Computed values

cubic NaF(100) on cubic BaSnO3(100) | r2SCAN+rVV10 | W_sep 0.751 J m⁻² | shortest interatomic distance across the interface 2.16 angstrom | interface dipole -1.17 eV
rhombohedral PdCoO2(0001) on B1 NdTe(100), coincidence cell 2 | r2SCAN+rVV10 | W_sep 4.22 J m⁻² | shortest interatomic distance across the interface 2.21 angstrom | work function difference (PdCoO2 minus NdTe) 4.80 eV
NaCl-type LiI(100) on cubic NbRuSb(110) | r2SCAN+rVV10 | W_sep 0.785 J m⁻² | shortest interatomic distance across the interface 2.75 angstrom | interface dipole -1.14 eV
Fm-3m KBr(100) on Fm-3m TmN(100) | r2SCAN+rVV10 | W_sep 0.326 J m⁻² | shortest interatomic distance across the interface 3.27 angstrom | interface dipole -0.899 eV
tetragonal KN3(100) on bixbyite Gd2O3(110) | r2SCAN+rVV10 | W_sep 0.632 J m⁻² | shortest interatomic distance across the interface 2.51 angstrom | interface dipole -0.0216 eV
P63/mmc V2AlC(0001) on P63mc GaN(11-20) | r2SCAN+rVV10 (remark: this method failed a lab check: work of separation) | W_sep 3.36 J m⁻²
bct In(001) on rhombohedral CsICl2(12-32) | r2SCAN+rVV10 (remark: this method failed a lab check: work of separation) | W_sep 0.763 J m⁻²
I4/mmm In(001) on P21/c Ag2SiS3(001) | r2SCAN+rVV10 (remark: this method failed a lab check: work of separation) | W_sep 0.613 J m⁻²
cubic MgSe(100) on cubic GaN(110) | r2SCAN+rVV10 | W_sep 0.578 J m⁻² | shortest interatomic distance across the interface 2.10 angstrom | interface dipole 0.0637 eV
hexagonal Mg(0001) on cubic Fe(110), coincidence cell 2 | r2SCAN+rVV10 | W_sep 2.65 J m⁻² | shortest interatomic distance across the interface 2.59 angstrom | work function difference (Mg minus Fe) -1.15 eV
Au(111)/YAlO3(001) interface | r2SCAN+rVV10 (remark: this method failed a lab check: a work of adhesion's change between two substrates) | W_sep 0.870 J m⁻² | W_adh (upper limit 2 × metal surface energy) 0.871 J m⁻² | wetting angle θ 107 °
cubic KBr(110) on cubic ZnSe(110) | r2SCAN+rVV10 | W_sep 0.238 J m⁻² | shortest interatomic distance across the interface 2.51 angstrom | interface dipole -0.958 eV